First-principles data

Crystal, Symmetry, Case, Theory, Remark, Result, measured
Cd1 Cs2 S2, Ibam, "Zn_Cd, 1 of 6 replaced", HSE, -, calculated largest energy gap near the Fermi level 3.299 eV; calculated gap between the highest occupied and lowest unoccupied levels 3.299 eV, -
As2 Ba1 Cu6, P4/mmm, "Ge_As, 1 of 8 replaced", GGA-PBEsol, -, substitution energy 0.7 eV, -
Ge2 N1 Y4, I4/mmm, -, SevenNet-0 (machine-learned potential), -, VRH shear modulus G 32.43 GPa; Hill-averaged Young's modulus 86.60 GPa; elastic stiffness c11 164.0 GPa; elastic stiffness c12 54.26 GPa; elastic stiffness c13 49.93 GPa; elastic stiffness c33 153.4 GPa, -
Rh4 Sr3 Zn2, C2/m, -, PET-OMAD-S (machine-learned potential), -, formation enthalpy -0.3 eV per atom, -
YZn2Ge2, Cmcm, -, r²SCAN, -, formation enthalpy -0.4 eV per atom, -
tin sesquiselenide (Sn₂Se₃), R3̄c, "(0001) facet, 13.0 Å thick", PET-MAD-S 1.6 (machine-learned potential), -, surface energy γ 0.0 J/m², -
Pt2 Te1(0001) surface, P6₃/mmc, 13.0 Å thick, HSE, -, work function Φ 5.0 eV, -
Ba2 O4 Pb1 Sr1, Cmmm, -, r²SCAN+rVV10, -, average electron effective mass 0.59 mₑ, -
InBi4Se7, P-3m1, "neutral Se vacancy (site 3 of 4), 36-atom cell", r²SCAN+D3(BJ), -, electronic density of states near the Fermi level (within about 0.4 eV) 0.282 states/eV per atom, -
ScIr2In, P4/mmm, "Pd substituting for Ir, 1 in 16", r²SCAN+SOC, -, electronic density of states near the Fermi level (within about 0.4 eV) 0.245 states/eV per atom, -
Ag1 P1 S4, P1̄, "V_S⁰ (site 2 of 4), supercell size: 36 atoms", DFT-LDA, -, maximum site-projected spin moment 0.000 μ_B, -
Cu2 O2 Sr1, Fddd, -, rev-vdW-DF2, -, calculated largest energy gap near the Fermi level 1.893 eV; calculated gap between the highest occupied and lowest unoccupied levels 1.893 eV, "Cu2 O2 Sr1 (phase not stated): band gap 3.3 eV (approximate, p-type)"
As2 Li4 Sr1(112̄0) surface, R3̄m, 6.6 Å thick, SCAN, doubtful: it includes the strain energy of another functional's geometry, surface energy γ 0.9 J/m², -
Sc4RhPd3, P4/mmm, "Ni substituting for Pd (next to 6 Pd and 8 Sc), 1 in 12", r²SCAN+rVV10, -, electronic density of states near the Fermi level (within about 0.4 eV) 0.605 states/eV per atom, -
In2 S1 Te1(110) surface, Pmn2₁, 12.5 Å thick, GGA-PBEsol, -, mean NN distance 2.611 Å; distance between the top and bottom atomic planes of the slab 9.881 Å; shortest interatomic distance 2.528 Å, -
Ag1 Al1 Cd2 S4(100) surface, I4̄2m, 8.6 Å thick, DFT-LDA, doubtful: it includes the strain energy of another functional's geometry, surface energy γ 0.8 J/m², -
Cs1 Cu2 Sc3 Te6, C2/m, "Sc_Te⁰ (next to 3 Cu and 2 Sc), supercell size: 36 atoms", r²SCAN, "doubtful: the moment doesn't fit the electron count, so bands are partly filled on this k-mesh", M_tot per cell 2.475 μ_B; maximum site-projected spin moment 0.814 μ_B, -
Ba2 Ca1 O6 Ru1, Fm3̄m, "Ta_Ca, 1 of 4 replaced", r²SCAN+D3(BJ)-ATM, not the ground state, substitution energy -4.4 eV, -
Ti5Pt, P2/m, -, PET-OMAD-S (machine-learned potential), -, incompressibility 121 GPa, -
BaPtZnIn, R3m, -, r²SCAN, -, electronic density of states near the Fermi level (within about 0.4 eV) 0.510 states/eV per atom, -
Ga3As2Sb, P31m, -, HISS, -, calculated Eg 0.7 eV, -
VCr, Cmmm, "(010) surface, 10.4 Å film", r²SCAN+rVV10, -, work function Φ 5.1 eV, -
CaPtAs, P-6m2, "neutral Pt-on-As antisite (site 2 of 2), 36-atom cell", r²SCAN-L, doubtful, electronic density of states near the Fermi level (within about 0.4 eV) 0.457 states/eV per atom, -
C3 Nb2 Zr2, R3m, -, r²SCAN, -, a 3.251 Å; length of lattice vector c 31.20 Å, -